Compound  Space group  Functional  Remark  Energy of mixing from Sb3Te2 and Sb3Se2 in the R-3m structure [meV/atom]
Sb6TeSe3  Pm  PET-MAD-S 1.6 (machine-learned potential)  doubtful  3.182
Sb6Te3Se  Pm  PET-MAD-S 1.6 (machine-learned potential)  doubtful  3.946